Calculated properties

hydroxylated wurtzite ZnO(0001) (5.6 bridging OH/nm²), O atom (bonded to H and C, and to Zn of the surface; donating an H bond to O) of intact adsorbed iPrOH, adsorbed at an areal density of 0.92/nm²; HSE06 ΔSCF on r2SCAN+rVV10 geometries (remark: the slab has an unscreened polarization field; the slab's own field lowers the top's lines by roughly 0.2 eV against the substrate's; at best metastable, as a reacted form is lower; a bond of the surface opens); binding energy E<sub>b</sub> of the oxygen 1s level with respect to the vacuum level of the surface without adsorbates (calibrated to one measured line) 535.28 eV; E<sub>B</sub>(O 1s) − E<sub>B</sub>(substrate O 1s) 2.17 eV
α-cristobalite SiO2(101) with 4.9 single silanols per nm², O atom (in C2H6OSSb; bonded to C and Sb; accepting an H bond from O) of the adsorbed product of the step O-Sb(OEt)2* + H2S → O-Sb(OEt)(SH)* + EtOH (earlier: Sb(OEt)3 binds at O-H and loses OEt as EtOH), coverage 0.61 per nm²; HSE06 ΔSCF on r2SCAN+rVV10 geometries (remark: its lab check passed, but had no case like this; the product may have lower forms; less sure, as electrons probably drifted into a level that the hole pulls down); binding energy E<sub>b</sub> of the oxygen 1s level with respect to the vacuum level of the surface without adsorbates (calibrated to one measured line) 537.25 eV; E<sub>B</sub>(O 1s) − E<sub>B</sub>(substrate O 1s) -0.70 eV